First-principles data

Q: What does DFT-PBEsol give for a substitutional Mn impurity at the W site in hexagonal WSi$_2$ in #180 (substitution level 1/9) (remark: doubtful)?
A: The net spin magnetic moment per cell is 1 μB and the largest atomic spin magnetic moment is 1.038 μB.

Task: estimate the DFT-PBE result for a substitutional Co impurity at the Ni site (next to 1 Ag, 3 Cu, 6 Ni and 4 Sn) in Ni$_4$AgCuSn$_2$ in #166 (+1.6% (0001) biaxial strain ({111} of the parent cubic lattice), 25% Co-doped).
Answer: lattice constant a 4.370 angstrom, unit-cell edge length c 20.98 angstrom, average of the 14 shortest interatomic distances from the doping site 2.813 angstrom and ΔV$_{atom}$/V$_{atom}$ -0.002 %

Task: estimate the GFN1-xTB (tight binding) result for Al$_2$AsP in #123.
Answer: V/N 16.7 Å³/atom

Q: What does PET-OMat-S (machine-learned potential) give for Al$_4$P$_3$As in #38?
A: The V/N is 21.5 Å³/atom.